We ran ωB97M-V//ωB97X-D3(BJ) on the gas-phase dissociation Zn(NH2)⁺ → Zn⁺ + NH2 (remark: not checked against measurements) and found that its 0 K dissociation energy is 2.47 eV.
We ran LDA on few-layer WS2 (5 layers, stacked AbA BaB AbA BaB AbA) (sites lettered from the bottom, anions in capitals) (remark: not checked against measurements) and found that its VBM relative to the vacuum level above is -5.301 eV and its EC − E_vac,top is -4.365 eV.
When an O atom (bonded to 1 In and 2 Ga; 3.28 Å from the defect) at interstitial H (charge +1; as a hydroxyl; nearest metals Ga at 2.4 Å, Ga at 2.4 Å, Zn at 2.4 Å, Ga at 2.7 Å and Zn at 2.9 Å) in In-Ga-Zn oxide (amorphous, 1:2:1 metal atomic ratio) is calculated with r2SCAN (remark: not checked against measurements; a learned potential made the glass; without the cell's charged background, about 0.2 eV higher per unit of positive charge; with the core hole its sign may differ), the O 1s binding energy shift in the initial-state approximation, relative to the O mean in the pristine film is 0.28 eV and the initial-state ΔBE(O 1s) vs. the same atom without the defect is 0.04 eV.
When Zn-V co-doped wurtzite AlN with 8.33% Zn and 4.17% V on the cation sites (stress-free, one quasi-random Al42Zn4V2N48 cell, single domain) is calculated with r2SCAN+rVV10 (remark: not checked against measurements), the e33 is 1.41 C m⁻², the e31 is -0.55 C m⁻², the e15 is -0.28 C m⁻² and the thin-film piezoelectric stress constant e31,f (clamped) is -0.98 C m⁻².
When an O atom (bonded to 1 In, 1 Ga and 1 Zn; 2.88 Å from the defect) at interstitial H (charge -1; as H on metal; nearest metals Ga at 1.6 Å, Ga at 2.0 Å, In at 2.6 Å, Zn at 3.5 Å and Zn at 3.5 Å) in melt-quenched amorphous InGaZnO4 (quench rate 270 K/ps) is calculated with LAK on r2SCAN geometries (remark: such values missed their lab check; a learned potential made the glass; usually not the lowest form at this charge), the C_Q (e²qQ/h) of ¹⁷O is -5.40 MHz.
When the Ni–Re pair (neutral atoms, isolated) (lowest electronic state found, spin-unrestricted) is calculated with scalar-relativistic r2SCAN, the expectation value of S² at a separation of 0.8 Å is 3.80, the expectation value of S² at a separation of 0.9 Å is 3.83, the expectation value of S² at a separation of 1 Å is 3.88, the expectation value of S² at a separation of 1.1 Å is 3.90, the expectation value of S² at a separation of 1.2 Å is 3.88 and the expectation value of S² at a separation of 1.3 Å is 3.84.
When La substituting for Zr at the 180° domain wall on (010) in ferroelectric orthorhombic (Pca2_1) ZrO2 (with the tetragonal pattern reversed and the polar layers in register, which is locally Pbca, charge -1, defect at (0, 0, 0) of the non-polar parent's cell, one defect per 54 Å² of wall, wall moving with oxygen crossing the cation plane) is calculated with LDA on r2SCAN+rVV10 geometries (remark: not checked against measurements), the Eb of the pristine domain wall (same wall area) is 0.690 eV.
When rock salt GaN with Sc on 25% of the cation sites (stress-free, one quasi-random Ga36Sc12N48 cell) is calculated with HSE06 on r2SCAN+rVV10 geometries (remark: the same calculation in r2SCAN+rVV10 missed its lab check), the energy relative to the wurtzite-type (B4) structure is 545.8 meV per formula unit.